Within r2SCAN, for the best-conducting or the mean polarisation, fcc palladium is found to have an energy of the lowest plasmon for the best-conducting or the mean polarisation of 7.72 eV.
NiSbO4 [Cmmm] was studied in r2SCAN, for the best-conducting or the mean polarisation, where its energy of the lowest plasmon for the best-conducting or the mean polarisation equals 1.69 eV.